Simulation summary

Within DFT-HSE06, the Cd-F pair (Cd_Ga–Fᵢ) in wurtzite GaN (charge -1, spin 1/2, about C1 symmetry, nucleus: Ga with 4 N at 1.88 to 1.95 Å, 1.88 Å from the atom with the most spin) is found to have a nuclear quadrupole coupling constant (NQCC) of gallium-69 of 16.8 MHz, an electric field gradient asymmetry parameter of 0.44, a net unpaired spin inside the atomic Voronoi polyhedron of -0.001 electrons, a s contribution to the site's PAW-sphere spin magnetisation of -0.006 electrons, a p-orbital spin population in the atom's PAW sphere of -0.004 electrons and a d-projected spin magnetization within the atom's PAW sphere of 0.013 electrons.

Within r2SCAN on HSE06 geometries, the Be-Be pair (Be_Ga–Be_Ga) in monoclinic Ga₂O₃ (charge -1, spin 1/2, on the Ga site with 4 O at a mean 1.84 Å and the Ga site with 4 O at a mean 1.84 Å, about Cs symmetry, nucleus: Ga with 6 O at 1.92 to 2.12 Å, 2.12 Å from the atom with the most spin) (remark: the sign means little, as η is near 1) is found to have a nuclear quadrupole coupling constant (NQCC) of gallium-69 of 15.4 MHz.